K3ScH2F4 (C2/m) was studied in HSE06, where its calculated direct gap Eg,dir equals 5.384 eV.
C10H8N6 (P21/c) (+1.12% [100]/[010] shear strain) was studied in HSE06+D3, where its calculated direct gap Eg,dir equals 4.313 eV, its strain energy per atom equals 0.024 meV per atom and its σ_shear equals 0.069 GPa.
Cd8S6TeSe (Pm) was studied in B3LYP, where its calculated direct gap Eg,dir equals 2.138 eV and its median optical transition energy equals 6.633 eV.
Within MS1, C4H6N4O3Se2 (P-1) (-2.4% equibiaxial strain in (100)) is found to have a calculated direct gap Eg,dir of 3.501 eV.